* lithium barium copper hydride LiBa2CuH6 in P4/mmm, tetragonal: HSE06 hybrid DFT theoretical least direct gap 1.91 eV, density 4.69 g/cm³, energy above competing phases 21 meV/atom
* zinc selenide ZnSe in P4/nmm, tetragonal: HSE06+D3 theoretical least direct gap 2.39 eV, density 5.72 g/cm³, energy above competing phases 191 meV/atom [experiment: ZnSe (F-43m): band gap 2.7 eV (p-type); ZnSe (cubic, F-43m): density 5.26 g/cm³]